Simulation summary

* Na1 Sb1 Se2 (space group Fd-3m): r2SCAN meta-GGA calculated energy band gap 1.25 eV [observed: Na1 Sb1 Se2 (Fm-3m): band gap 1.3 eV (298 K, approximate)]
* N6 Ti5 (space group P3): r2SCAN meta-GGA modulus of elasticity in shear 164 GPa, Young's modulus 400 GPa